Calculated properties

PBEsol predicts that Y2CuSe (Cmcm) has a bulk modulus of 79 GPa.